With BEEF-vdW, we obtain for the (100) surface of Ti4N5 [I4/m] (13.2 Å film) (remark: doubtful: it includes the strain energy of another functional's geometry) a surface energy per unit area of 1.33 J/m^2. Calculations on the tetragonal ordered Hf₀.₅Zr₀.₅Ag(110) surface [P4mm] (7.3 Å film) with DFT-r2SCAN yield a surface energy per unit area of 1.70 J/m^2.